Computed values

Si3C2Ge in Cmc21 was studied in PET-MAD-S 1.6 (machine-learned potential), where its bulk modulus equals 154 GPa.